Calculated properties

r2SCAN+rVV10 gives Ag3 Fr1 P2 Rb2 (space group R-3m, rhombohedral) a nearest neighbours (Ag–P) of 2.45 Å, a nearest neighbours (Rb–P) of 3.45 Å and a nearest neighbours (Fr–Rb) of 3.88 Å.

r2SCAN+U+rVV10 gives Cs2VI2Br4 (space group I4/mmm) a nearest neighbours (V–Br) of 2.48 Å, a nearest neighbours (V–I) of 2.76 Å and a nearest neighbours (Cs–Br) of 3.84 Å.

DFT (r2SCAN) gives Er1 Na1 O6 Si2 (space group C2/c, monoclinic) a nearest neighbours (Si–O) of 1.59 Å, a nearest neighbours (Er–O) of 2.13 Å and a nearest neighbours (Na–O) of 2.37 Å.

DFT (r2SCAN) gives Ru5 Ta4 Zr1 (space group P4/mmm, tetragonal) a nearest neighbours (Ta–Ru) of 2.64 Å and a nearest neighbours (Zr–Ru) of 2.95 Å.